Calculated properties

- NiCo2PtAl2 (P-4m2, #115): SevenNet-0 (machine-learned potential) (remark: doubtful: it relaxed to a cell whose proportions differ from the given one's by over 8%) ΔH_f -0.08 eV atom⁻¹
- Ta3FeS6 (P6322), spins alternating (0001) planes: PBE density of states within about 0.4 eV of the Fermi energy 0.375 states/eV per atom, largest on-site spin moment 0.652 μB, E − E_FM (reference started ferromagnetic) -12.42 meV per Fe atom
- In2AsSb (C222, #21), under uniaxial strain of -1.5% in the [100] direction: PBE V/N 25.7 Å^3/atom
- K3Ca2SbO6 (Fddd, #70), uniaxial ε_[010] = -3.6%, ε_⊥ = 0: PBEsol calculated band gap 3.07 eV